{"formula": "CdGaAsS", "sg": "I2₁2₁2₁, orthorhombic", "xc": "r2SCAN+rVV10", "density [g/cm³]": 5.07, "energy above competing phases [meV/atom]": 71, "cohesive energy [eV/atom]": 3.17}
{"formula": "AgVWO6", "sg": "Cc", "xc": "r2SCAN", "density [g/cm³]": 5.43, "energy above competing phases [meV/atom]": 64, "cohesive energy [eV/atom]": 5.59}
{"formula": "BPON2", "sg": "Cc", "xc": "r2SCAN", "density [g/cm³]": 3.12, "energy above competing phases [meV/atom]": 9, "cohesive energy [eV/atom]": 5.72}
{"formula": "B2 CaPd", "xc": "r2SCAN", "density [g/cm³]": 5.66, "energy above competing phases [meV/atom]": 10, "cohesive energy [eV/atom]": 3.76, "states at Fermi level [per eV per atom]": 0.32}
{"formula": "magnesium vanadium oxide Mg₄VO₅", "sg": "I4/m, tetragonal", "xc": "r2SCAN+U", "density [g/cm³]": 3.99, "energy above competing phases [meV/atom]": 12}
{"formula": "Cu2MnS2", "sg": "C2", "xc": "r2SCAN", "density [g/cm³]": 4.75, "energy above competing phases [meV/atom]": 28, "cohesive energy [eV/atom]": 3.93}
{"formula": "Bi₂SbAs", "sg": "R3m, rhombohedral", "xc": "r2SCAN+rVV10", "density [g/cm³]": 8.37, "energy above competing phases [meV/atom]": 18, "cohesive energy [eV/atom]": 2.75, "states at Fermi level [per eV per atom]": 0.02}
{"formula": "intermetallic CaPt₅", "sg": "P6/mmm, hexagonal", "xc": "r2SCAN", "density [g/cm³]": 15.50, "energy above competing phases [meV/atom]": -27, "cohesive energy [eV/atom]": 5.67, "states at Fermi level [per eV per atom]": 0.52}